Calculated properties

Task: estimate the RPBE-D3//r²SCAN+rVV10 result for iPrOH adsorbed on amorphous Si2N2O with 1.7 NH2, 3.4 OH and 3.4 NH per nm² (coverage 0.85 per nm², intact) (remark: not checked against measurements; one small patch, and a learned potential made the glass; the surface is metastable, as it has a lower form).
Answer: adsorption energy (negative if bound) -0.87 eV

Task: estimate the r²SCAN with semicore states result for an In atom (bonded to 6 O at 2.04 to 2.39 Å) in amorphous In2O3 (defect-free, quenched sample 1) (remark: such values missed their lab check, which had only other elements; a learned potential made the glass; the sign means little, as η is near 1).
Answer: quadrupole coupling C_Q of ¹¹⁵In 285 MHz

Task: estimate the r²SCAN+rVV10 result for the band of the bend of SiH bonded to two Cl and Si (the higher in wavenumber of 2 such; one mode per cell) at the reacting site after the step SiH2Cl2(g) → SiHCl2* + H* (at the two atoms of one dimer (bare Si and bare Si)) on clean Si0.25Ge0.75(001)-2×1 (2.5 nm² cell) (remark: the product may have lower forms).
Answer: harmonic wavenumber 779 cm-1

Task: estimate the r2SCAN result for fcc Cu Σ11 (332)[1-10] symmetric tilt grain boundary containing Ag solute (1.20 nm² per solute atom) (remark: not checked against measurements).
Answer: free-surface segregation energy from a substitutional site in bulk Cu (negative if bound) (solute left where the cleavage finds it) -0.59 eV

Task: estimate the rev-vdW-DF2 result for the reaction Ru(cymene)(chd)* → Ru(cyclo[C(C(CH3)2)CHCHC(CH3)CHCH])(chd)* + H* on Ru(10-11) (chd: 1,3-cyclohexadiene, cymene: p-cymene) (remark: this method puts whole depositions too far uphill).
Answer: reaction energy (each species adsorbed separately) -3.09 eV

Q: What does HSE06 on r²SCAN geometries give for a Zn atom (bonded to 4 O; 3.37 Å from the defect) at interstitial H (charge -1; as H on metal; nearest metals Zn at 1.7 Å, Zn at 1.7 Å, In at 2.8 Å, Ga at 3.0 Å and Zn at 3.4 Å) in amorphous In-Ga-Zn oxide (In:Ga:Zn = 1:1:4) (remark: such values missed their lab check; a learned potential made the glass; usually not the lowest form at this charge; the sign means little, as η is near 1)?
A: The quadrupole coupling C_Q of ⁶⁷Zn is 14.9 MHz.

Q: What does HSE06 give for migration of the copper interstitial in m-hafnium(IV) oxide (path: the lowest for long-range travel, charge +2) (remark: not checked against measurements)?
A: The migration barrier is 3.12 eV.

Q: What does rev-vdW-DF2 give for the reaction COOH* → CO* + OH* on Si-terminated tetragonal WSi2(112) (remark: not checked against measurements)?
A: The reaction energy (each species adsorbed separately) is -0.78 eV.

Q: What does ωB97M-V//ωB97X-D3(BJ) give for the gas-phase dissociation InMe2I⁻ → InMe2⁻ + I (remark: not checked against measurements)?
A: The dissociation energy at 0 K is 2.88 eV.

Q: What does rev-vdW-DF2 give for Hf(NEtMe)4 adsorbed on bare β-Mo2N(001) (associative (non-dissociative) adsorption at 0.69 nm⁻²) (remark: the surface is metastable, as it has a lower form)?
A: The shortest bond from adsorbate Hf to surface Mo is 2.94 Å.

Task: estimate the RPBE//rev-vdW-DF2 result for atomic H adsorbed on Rh(111) precovered with 4.0 CH3C per nm² (1.01 nm² cell) (remark: the same calculation in rev-vdW-DF2 missed its lab check on clean surfaces).
Answer: formation energy (against H2(g)) -0.36 eV and change in adsorption energy from the clean surface (positive if weaker) 0.01 eV

Task: estimate the DD-PBE0 on r²SCAN geometries result for an extra Ir atom in amorphous fluorosilicate glass (SiOF) with 7% F (charge state +3, EF at midgap, averaged over the lowest-energy site of each cell) (remark: not checked against measurements; the glass is a bond-switching model).
Answer: solution energy (against a free Ir atom) 4.23 eV

Task: estimate the r²SCAN+rVV10 result for 2,2,6,6-tetramethyl-3,5-heptanedione (enol) adsorbed on bare Mo(110) (1.54 nm² cell).
Answer: molecular adsorption energy (negative if bound) -3.16 eV

Task: estimate the r²SCAN+rVV10 result for a free-standing (100) film of 6 cation layers cut from monoclinic (P21/c) Hf0.5Zr0.5O2 (Hf and Zr in alternate planes, at +1.5% biaxial strain, bare) (remark: the same calculation in HSE06 missed its lab check; the k-mesh can miss a band edge).
Answer: ionisation energy (from the bulk band edge, mean of both faces) 7.89 eV

Q: What does r2SCAN give for an O atom (bonded to 1 In and 3 Zn; 3.42 Å from the defect) at an O vacancy holding one H (charge +1; as H on metal; the missing O was bonded to 2 Ga and 1 Zn; nearest metals Ga at 1.7 Å, Zn at 1.8 Å, Ga at 2.8 Å, Zn at 3.4 Å and Ga at 3.7 Å) in amorphous InGaZnO4 of low density (5.24 g/cm³) (remark: such values missed their lab check; a learned potential made the glass; the structure isn't a minimum in HSE06; includes a lasting rearrangement of the glass)?
A: The quadrupole coupling C_Q of ¹⁷O is 1.57 MHz and the field-gradient asymmetry η is 0.76.

Q: What does HSE06 on r²SCAN geometries give for an In atom (bonded to 5 O and 1 H; to 6 O without the defect; 2.16 Å from the defect) at an O vacancy holding two H (charge 0; as two H on metals; the missing O was bonded to 4 In; nearest metals In at 2.1 Å, In at 2.2 Å, In at 2.6 Å, In at 2.6 Å and In at 3.3 Å) in amorphous In-Ga-Zn oxide (In:Ga:Zn = 4:2:3) (remark: such values missed their lab check, which had only other elements; a learned potential made the glass)?
A: The quadrupole coupling C_Q of ¹¹⁵In is -196 MHz.